monoclinic GeSi5 in P2/c by DFT-HSE06 → calculated lowest direct bandgap 1.077 eV
orthorhombic ZrAuGaSn in Pmmm, neutral Ga-on-Au antisite, 32-atom simulation cell, with respect to the elemental phases by optB86b-vdW (remark: doubtful: it includes the strain energy of another functional's geometry) → formation enthalpy 0.34 eV